Computed values

NF3 on clean monoclinic HfO2(001) (coverage 0.95 × 10¹⁴ cm⁻², molecular state) was studied in r²SCAN+rVV10 (remark: the surface is metastable, as it has a lower form; at best metastable, as a reacted form is lower in r2SCAN+rVV10), where its shortest adsorbate–surface F–Hf distance equals 2.41 Å and its largest F-N bond length change, adsorbed minus free molecule equals 0.151 Å.